Calculated properties

Compound; Case; Functional; Remark; EDW [mJ/m²]
180° polarization domain wall on the (010) plane of orthorhombic Hf₀.₈₂₁Y₀.₀₈₉Nb₀.₀₈₉O₂ (space group No. 29, Pca2_1); with the tetragonal pattern reversed and the polar layers in register, which is locally Pbca, one random arrangement of 168 sites; HSE06 on r2SCAN+rVV10 geometries; not checked against measurements; -19